Computed values

Formula; Symmetry; Case; Functional; Remark; Result
ordered In0.25Al0.75P0.75Sb0.25; R3m; -; r²SCAN+D3(BJ); doubtful: it includes the strain energy of another functional's geometry; formation energy per atom -0.44 eV/atom
Nb14VPt; P4/mmm; neutral Nb vacancy (site 3 of 5), 32-atom cell; r²SCAN; -; "mean outward displacement of first-shell atoms from the defect site -0.104 Å; largest displacement of a host atom 0.106 Å"
BiAsSe3; R3m; Ni_{As} defect, site fraction 1/7; rVV10; -; "cell spin magnetic moment 1.073 Bohr magnetons; max. atomic spin moment m_s 0.691 Bohr magnetons"
TaAt4; C2/m; -; HSE06+D3; -; "calculated width of the largest electronic gap close to E_F 0.735 eV; calculated E_LUMO − E_HOMO 0.735 eV"
IrCa2Sr(001); Cmcm; 18.4 Å thin film; LDA; -; calculated E_gap 0.00 eV
Cd4SeSPo2; I-4; -; r²SCAN-L; -; formation energy per atom -0.52 eV/atom
B2 RhAl; Pm-3m; Pb substituting for Rh, 1 in 16; PBEsol; -; ΔE_sub 5.64 eV
Sn6Rh4La(001); I-42m; 9.6 Å thin film; HSEsol; -; calculated E_gap 0.00 eV
vanadium(IV) selenide; R3m; 2D sheet, N = 2 layers; HISS; doubtful; ionization energy 6.61 eV
geikielite (MgTiO3); R-3; Sr substituting for Mg, 1 in 14; HSE06; -; "a-axis lattice constant 5.078 Å; unit-cell edge length c 13.95 Å; ⟨d⟩ from the doped site to its 6 NNs 2.380 Å; relative change in volume per atom 2.006 %"
TiP2O6F2; P-3m1; 2D sheet, N = 3 layers; rVV10; -; electron affinity 5.68 eV
BaAl2Sn2; P4/nmm; (100) surface, 10.1 Å film; r²SCAN; -; "average nearest-neighbor distance ⟨d_NN⟩ 2.925 Å; height difference between the highest and lowest nuclei in the film 7.797 Å; smallest interatomic separation 2.726 Å"
AgSrBaSbO6; I-4; -; PBEsol; doubtful; "mean electronic dielectric constant ε_∞ 7.850; directionally averaged long-wavelength refractive index 2.802"
La2TaN3O; Immm; neutral N vacancy (next to 2 Ta), 35-atom cell, from the pure elements; SevenNet-l3i5+D3(BJ) (machine-learned potential); -; formation energy 2.36 eV
Zr2O; Pnnm; -; MACE-MPA-0 (machine-learned potential); doubtful: it relaxed to a cell whose proportions differ from the given one's by over 8%; "stiffness matrix element C44 94.09 GPa; VRH Poisson's ratio 0.368; longitudinal acoustic velocity (polycrystalline average) 6.092 km s⁻¹; S-wave velocity of the polycrystalline material 2.784 km s⁻¹; Θ_D (elastic) 367.2 K"
ordered Zr0.5Ti0.5N; I41/amd; Va_{N} (q = 0) defect, calculated in a cell of 32 atoms; r²SCAN; -; density of states within about 0.4 eV of the Fermi energy 0.417 states/eV per atom